{"compound": "HfRu3B", "space_group": "Pm-3m", "method": "rev-vdW-DF2", "lowest ω_opt(Γ) (< 0 if imaginary) [cm^-1]": 124.2}
{"compound": "In3Ga2P5", "space_group": "I-4m2", "method": "r2SCAN", "lowest ω_opt(Γ) (< 0 if imaginary) [cm^-1]": 58.50, "average lattice thermal conductivity at 300 K [W/(m·K)]": 42.03, "κ_L perpendicular to c at 300 K [W/(m·K)]": 47.76, "average lattice thermal conductivity of the isotopically pure crystal at 300 K [W/(m·K)]": 43.08}